Relaxed structures from a DFT study of SiH3SiH2 adsorbed on Si-terminated IrSi(011) (axes b < a < c) precovered with 10.2 F per nm²

They can include metastable forms and reference structures, such as a clean host or a free molecule. Learned potentials proposed many of the starting structures, and made any amorphous part.

A slab (F16H5Ir48Si50), relaxed in rev-vdW-DF2 with the first 48 atoms held:
119
Lattice="13.176 0 0 -5.5698 11.9409 0 0 0 25" pbc="T T F"
Si 6.923 2.416 6
Si -0.296 2.818 6
Si 2.237 5.401 6
Si 8.194 5.803 6
Si -2.449 8.386 6
Si 3.507 8.788 6
Si 6.04 11.371 6
Si -1.179 11.774 6
Ir 0.398 0.6 6.788
Ir 4.62 2.107 6.788
Ir 8.888 3.585 6.788
Ir -0.066 5.092 6.788
Ir 4.201 6.571 6.788
Ir 8.423 8.078 6.788
Ir -0.485 9.556 6.788
Ir 3.737 11.063 6.788
Ir 6.696 0.194 7.05
Ir 10.963 1.672 7.05
Ir 2.009 3.179 7.05
Ir 6.277 4.657 7.05
Ir -2.677 6.164 7.05
Ir 1.59 7.643 7.05
Ir 5.812 9.15 7.05
Ir -3.096 10.628 7.05
Si 2.703 0.961 7.837
Si 8.66 1.364 7.837
Si 11.193 3.947 7.837
Si 3.973 4.349 7.837
Si 6.506 6.932 7.837
Si -0.713 7.334 7.837
Si 1.82 9.917 7.837
Si 7.777 10.319 7.837
Si 12.434 0.724 8.916
Si 5.215 1.126 8.916
Si 7.747 3.709 8.916
Si 0.528 4.111 8.916
Si 3.061 6.694 8.916
Si 9.018 7.096 8.916
Si -1.625 9.68 8.916
Si 4.331 10.082 8.916
Ir 10.131 0.415 9.704
Ir 1.222 1.894 9.704
Ir 5.444 3.401 9.704
Ir 9.712 4.879 9.704
Ir 0.758 6.386 9.704
Ir 5.025 7.864 9.704
Ir -3.929 9.371 9.704
Ir 0.339 10.849 9.704
Ir 7.503 1.481 9.854
Ir 11.755 2.898 9.938
Ir 7.135 5.931 9.918
Ir -1.877 7.449 9.852
Ir 2.401 8.9 9.948
Ir 6.629 10.449 9.864
Ir 2.852 4.528 10.029
Ir -2.283 11.896 9.95
Si -1.177 5.22 10.603
Si 7.293 8.249 10.611
Si 3.535 2.261 10.671
Si 4.891 5.643 10.705
Si 0.08 8.632 10.712
Si 2.634 11.221 10.662
Si 9.451 2.648 10.778
Si -4.597 11.625 10.793
Si 6.156 2.435 11.829
Si -3.194 8.471 11.81
Si -0.087 2.027 11.892
Si 8.554 4.954 11.93
Si 1.302 5.308 11.868
Si 3.827 7.951 11.877
Si -0.857 11.111 11.927
Si 5.373 11.323 11.868
Ir -2.611 6.228 12.294
Ir 5.84 9.049 12.322
Ir 6.805 0.156 12.41
Ir 1.977 3.014 12.352
Ir -0.637 4.336 12.626
Ir 6.157 4.771 12.576
Ir 3.519 5.73 12.637
Ir 8.017 7.282 12.598
Ir 3.27 10.217 12.645
Ir 4.187 1.474 12.707
Ir 10.751 1.663 12.683
Ir 1.478 7.651 12.656
Ir -3.209 10.726 12.66
Ir 8.315 2.823 12.775
Ir -1.001 8.837 12.758
Ir 7.5 11.866 12.807
Si -0.545 6.518 13.602
Si 0.998 9.944 13.574
Si 8.672 9.108 13.99
Si 9.534 0.066 14.055
Si 5.007 3.28 14.08
H 3.959 6.137 14.181
Si 6.721 6.246 14.308
Si 2.322 6.715 14.659
Si 11.063 2.623 14.809
F 7.427 9.791 14.791
Si -3.034 11.768 14.772
F 1.763 1.244 14.908
F 8.415 0.775 14.991
F -0.643 3.294 14.998
F 4.07 0.191 15.139
F 6.081 2.655 15.114
F 3.891 3.831 15.117
F 10.045 3.833 15.092
H 1.687 5.449 15.147
F 5.673 7.149 15.137
F 4.903 11.258 15.131
F -0.677 6.607 15.209
F -3.602 8.465 15.157
F 0.92 10.101 15.175
F 7.654 5.675 15.471
F 10.96 1.704 16.103
H 3.803 9.175 16.064
F -3.537 10.976 16.058
Si 3.067 7.965 16.511
H 1.803 8.312 17.218
H 3.906 7.061 17.345

A slab (F16H5Ir48Si50), relaxed in rev-vdW-DF2 with the first 48 atoms held:
119
Lattice="13.176 0 0 -5.5698 11.9409 0 0 0 25" pbc="T T F"
Si 6.923 2.416 6
Si -0.296 2.818 6
Si 2.237 5.401 6
Si 8.194 5.803 6
Si -2.449 8.386 6
Si 3.507 8.788 6
Si 6.04 11.371 6
Si -1.179 11.774 6
Ir 0.398 0.6 6.788
Ir 4.62 2.107 6.788
Ir 8.888 3.585 6.788
Ir -0.066 5.092 6.788
Ir 4.201 6.571 6.788
Ir 8.423 8.078 6.788
Ir -0.485 9.556 6.788
Ir 3.737 11.063 6.788
Ir 6.696 0.194 7.05
Ir 10.963 1.672 7.05
Ir 2.009 3.179 7.05
Ir 6.277 4.657 7.05
Ir -2.677 6.164 7.05
Ir 1.59 7.643 7.05
Ir 5.812 9.15 7.05
Ir -3.096 10.628 7.05
Si 2.703 0.961 7.837
Si 8.66 1.364 7.837
Si 11.193 3.947 7.837
Si 3.973 4.349 7.837
Si 6.506 6.932 7.837
Si -0.713 7.334 7.837
Si 1.82 9.917 7.837
Si 7.777 10.319 7.837
Si 12.434 0.724 8.916
Si 5.215 1.126 8.916
Si 7.747 3.709 8.916
Si 0.528 4.111 8.916
Si 3.061 6.694 8.916
Si 9.018 7.096 8.916
Si -1.625 9.68 8.916
Si 4.331 10.082 8.916
Ir 10.131 0.415 9.704
Ir 1.222 1.894 9.704
Ir 5.444 3.401 9.704
Ir 9.712 4.879 9.704
Ir 0.758 6.386 9.704
Ir 5.025 7.864 9.704
Ir -3.929 9.371 9.704
Ir 0.339 10.849 9.704
Ir 7.51 1.492 9.911
Ir 11.784 2.952 9.913
Ir 7.085 5.886 9.92
Ir 2.444 8.916 9.902
Ir 6.646 10.486 9.95
Ir -2.275 11.89 9.924
Ir 2.839 4.491 9.974
Ir -1.826 7.513 10.069
Si 7.312 8.214 10.603
Si 3.504 2.276 10.693
Si 9.491 2.642 10.742
Si -1.172 5.236 10.739
Si 0.211 8.607 10.705
Si 2.631 11.215 10.692
Si -4.535 11.658 10.706
Si 4.839 5.644 10.751
Si -0.01 2.03 11.846
Si 6.112 2.304 11.848
Si 1.367 5.303 11.847
Si 5.144 11.371 11.805
Si 8.437 4.981 11.856
Si 3.814 7.903 11.949
Si -3.391 8.269 11.863
Si -0.932 11.011 11.855
Ir 5.81 9.119 12.313
Ir 6.696 0.007 12.405
Ir -2.714 6.043 12.409
Ir 10.865 1.72 12.526
Ir 1.941 3.01 12.523
Ir 1.449 7.696 12.548
Ir -3.32 10.508 12.494
Ir 6.095 4.62 12.642
Ir 3.561 5.719 12.644
Ir 7.819 7.283 12.604
Ir 7.324 11.692 12.608
Ir 4.105 1.341 12.671
Ir -1.125 8.786 12.733
Ir 3.282 10.21 12.696
Ir 8.416 2.867 12.768
Ir -0.632 4.271 12.786
Si 7.901 9.477 13.577
Si 1.066 9.823 13.625
Si 9.595 0.206 14.004
Si 10.376 3.667 14.018
Si 4.863 3.086 14.076
Si 0.255 6.17 14.067
H -0.981 8.975 14.362
F 9.98 5.257 14.496
F 0.5 0.78 14.62
Si -2.258 10.299 14.563
Si 1.483 2.133 14.653
F 8.381 0.919 14.822
Si 6.263 5.631 14.766
H -1.292 11.414 14.861
F 3.831 3.919 15.016
F 7.603 6.526 14.995
F 5.063 6.668 15.037
F 5.767 2.296 15.147
F 1.387 5.672 15.105
F -0.845 6.774 15.095
F 7.82 9.532 15.187
F 0.965 9.93 15.231
F 4.97 11.608 15.188
F 10.568 3.102 15.508
F 2.665 1.511 15.554
F 0.646 3.06 15.647
F 6.324 4.707 16.06
H -3.395 7.861 16.284
Si -2.747 9.164 16.584
H -1.416 8.98 17.228
H -3.61 10.07 17.391

A slab (F16H5Ir48Si50), relaxed in rev-vdW-DF2 with the first 48 atoms held:
119
Lattice="13.176 0 0 -5.5698 11.9409 0 0 0 25" pbc="T T F"
Si 6.923 2.416 6
Si -0.296 2.818 6
Si 2.237 5.401 6
Si 8.194 5.803 6
Si -2.449 8.386 6
Si 3.507 8.788 6
Si 6.04 11.371 6
Si -1.179 11.774 6
Ir 0.398 0.6 6.788
Ir 4.62 2.107 6.788
Ir 8.888 3.585 6.788
Ir -0.066 5.092 6.788
Ir 4.201 6.571 6.788
Ir 8.423 8.078 6.788
Ir -0.485 9.556 6.788
Ir 3.737 11.063 6.788
Ir 6.696 0.194 7.05
Ir 10.963 1.672 7.05
Ir 2.009 3.179 7.05
Ir 6.277 4.657 7.05
Ir -2.677 6.164 7.05
Ir 1.59 7.643 7.05
Ir 5.812 9.15 7.05
Ir -3.096 10.628 7.05
Si 2.703 0.961 7.837
Si 8.66 1.364 7.837
Si 11.193 3.947 7.837
Si 3.973 4.349 7.837
Si 6.506 6.932 7.837
Si -0.713 7.334 7.837
Si 1.82 9.917 7.837
Si 7.777 10.319 7.837
Si 12.434 0.724 8.916
Si 5.215 1.126 8.916
Si 7.747 3.709 8.916
Si 0.528 4.111 8.916
Si 3.061 6.694 8.916
Si 9.018 7.096 8.916
Si -1.625 9.68 8.916
Si 4.331 10.082 8.916
Ir 10.131 0.415 9.704
Ir 1.222 1.894 9.704
Ir 5.444 3.401 9.704
Ir 9.712 4.879 9.704
Ir 0.758 6.386 9.704
Ir 5.025 7.864 9.704
Ir -3.929 9.371 9.704
Ir 0.339 10.849 9.704
Ir -2.245 11.873 9.824
Ir 7.48 1.453 9.894
Ir 11.784 2.967 9.947
Ir 7.091 5.891 9.931
Ir -1.867 7.459 9.875
Ir 2.413 8.907 9.928
Ir 2.826 4.469 10.004
Ir 6.623 10.458 9.965
Si -1.175 5.264 10.63
Si 2.572 11.25 10.65
Si 3.526 2.222 10.706
Si 9.469 2.654 10.685
Si 4.85 5.615 10.724
Si 7.314 8.21 10.652
Si 0.088 8.672 10.742
Si -4.458 11.578 10.657
Si -0.117 1.84 11.769
Si 6.121 2.089 11.764
Si -3.405 8.234 11.8
Si 5.046 11.171 11.818
Si 8.363 4.975 11.945
Si 1.337 5.312 11.895
Si 3.728 7.863 11.881
Ir 5.709 8.925 12.345
Ir 10.758 1.572 12.445
Ir -2.62 6 12.376
Ir 0.446 10.672 12.36
Ir 4.239 0.868 12.519
Ir 1.922 2.769 12.542
Ir 7.295 11.56 12.458
Ir 5.964 4.367 12.567
Ir 3.565 5.671 12.614
Ir 1.393 7.645 12.566
Ir 3.041 10.135 12.645
Ir -3.29 10.556 12.61
Ir 8.333 2.78 12.655
Ir -0.61 4.043 12.707
Ir 7.853 7.311 12.664
Ir -1.245 8.599 12.683
Si 10.29 3.789 13.619
Si -0.531 6.492 13.578
Si 1.955 0.691 13.82
Si 9.467 0.098 13.929
Si -1.312 10.653 13.905
Si 4.967 2.586 13.998
Si 8.551 9.155 14.031
H 2.27 3.266 14.068
F 0.357 0.417 14.408
Si 2.068 8.83 14.476
F 8.223 0.892 14.596
Si 0.587 3.614 14.677
Si 6.045 5.304 14.689
F 7.281 9.783 14.825
F 7.146 6.489 14.898
F 5.992 1.917 15.029
F 4.647 6.071 15.008
F 3.969 3.303 15.062
F 10.234 3.94 15.221
F -0.583 6.471 15.192
F -3.732 8.589 15.244
F 4.77 11.57 15.191
F 2.524 0.91 15.315
H 0.037 2.43 15.397
F 3.26 8.322 15.414
F 1.006 9.359 15.543
F -1.254 10.79 15.484
F 6.343 4.423 15.979
H 2.202 6.115 16.031
Si 1.526 4.864 16.449
H 2.466 3.921 17.112
H 0.348 5.118 17.324

A slab (F16Ir48Si48), relaxed in rev-vdW-DF2 with the first 48 atoms held:
112
Lattice="13.176 0 0 -5.5698 11.9409 0 0 0 25" pbc="T T F"
Si 6.923 2.416 6
Si -0.296 2.818 6
Si 2.237 5.401 6
Si 8.194 5.803 6
Si -2.449 8.386 6
Si 3.507 8.788 6
Si 6.04 11.371 6
Si -1.179 11.774 6
Ir 0.398 0.6 6.788
Ir 4.62 2.107 6.788
Ir 8.888 3.585 6.788
Ir -0.066 5.092 6.788
Ir 4.201 6.571 6.788
Ir 8.423 8.078 6.788
Ir -0.485 9.556 6.788
Ir 3.737 11.063 6.788
Ir 6.696 0.194 7.05
Ir 10.963 1.672 7.05
Ir 2.009 3.179 7.05
Ir 6.277 4.657 7.05
Ir -2.677 6.164 7.05
Ir 1.59 7.643 7.05
Ir 5.812 9.15 7.05
Ir -3.096 10.628 7.05
Si 2.703 0.961 7.837
Si 8.66 1.364 7.837
Si 11.193 3.947 7.837
Si 3.973 4.349 7.837
Si 6.506 6.932 7.837
Si -0.713 7.334 7.837
Si 1.82 9.917 7.837
Si 7.777 10.319 7.837
Si 12.434 0.724 8.916
Si 5.215 1.126 8.916
Si 7.747 3.709 8.916
Si 0.528 4.111 8.916
Si 3.061 6.694 8.916
Si 9.018 7.096 8.916
Si -1.625 9.68 8.916
Si 4.331 10.082 8.916
Ir 10.131 0.415 9.704
Ir 1.222 1.894 9.704
Ir 5.444 3.401 9.704
Ir 9.712 4.879 9.704
Ir 0.758 6.386 9.704
Ir 5.025 7.864 9.704
Ir -3.929 9.371 9.704
Ir 0.339 10.849 9.704
Ir 7.513 1.493 9.906
Ir 11.79 2.957 9.915
Ir 7.094 5.903 9.93
Ir -1.866 7.461 9.937
Ir 2.43 8.913 9.908
Ir -2.248 11.909 9.908
Ir 2.847 4.501 9.968
Ir 6.651 10.492 9.96
Si 7.325 8.225 10.629
Si 3.508 2.283 10.696
Si 9.487 2.649 10.749
Si -1.17 5.247 10.728
Si 0.134 8.614 10.727
Si 2.619 11.208 10.708
Si -4.506 11.632 10.721
Si 4.84 5.651 10.752
Si 6.132 2.35 11.848
Si 5.146 11.37 11.819
Si 0.005 2.043 11.855
Si 8.471 5.015 11.867
Si 1.406 5.36 11.87
Si -3.283 8.358 11.909
Si -0.882 11.053 11.937
Si 3.85 7.946 11.95
Ir 6.749 0.085 12.435
Ir -2.694 6.093 12.389
Ir 5.85 9.141 12.36
Ir -3.241 10.615 12.448
Ir 10.877 1.73 12.52
Ir 1.956 3.045 12.497
Ir 6.132 4.668 12.649
Ir 7.898 7.344 12.622
Ir 1.495 7.74 12.556
Ir 7.341 11.707 12.623
Ir 4.131 1.399 12.69
Ir 3.606 5.763 12.668
Ir -0.979 8.879 12.717
Ir 3.264 10.233 12.735
Ir 8.445 2.897 12.788
Ir -0.616 4.308 12.777
Si 8.032 9.531 13.594
Si 0.988 9.878 13.693
Si 9.594 0.234 14.015
Si 10.423 3.72 14.007
Si 0.164 6.273 14.018
Si 4.909 3.14 14.086
F 9.99 5.275 14.517
F 0.502 0.853 14.621
Si 1.597 2.11 14.63
Si 6.302 5.693 14.773
F 8.409 0.968 14.854
F -1.011 7.034 14.85
F 3.846 3.942 15.019
F 7.646 6.57 15.011
F 5.105 6.739 15.024
F 5.821 2.351 15.146
F 1.155 5.81 15.193
F 8.12 9.563 15.193
F 4.993 11.639 15.18
F 0.905 10.029 15.286
F 2.82 1.357 15.363
F 10.674 3.119 15.474
F 0.948 3.06 15.729
F 6.329 4.763 16.061
